First-principles data

compound	space group	case	method	remark	result
Co₂Hf₂Ir	P4/mbm, #127	(101) slab, 9.1-Å-thick slab	LDA	-	calculated energy gap 0.00 eV
Al₅As₃BN₃	P3m1, #156	-	HSE12	-	density of states within about 0.4 eV of the Fermi energy 0.048 states/eV per atom
Rh₃W	P6₃/mmc, #194	substitutional vanadium on the W site, 1/6 substitution	PET-OMat-S (machine-learned potential)	-	substitutional energy -0.43 eV
CGe₂Si	Pm, #6	Ga_Si (next to 3 C), 1/6 substitution	r2SCAN+rVV10	doubtful: it includes the strain energy of another functional's geometry	substitutional energy -0.16 eV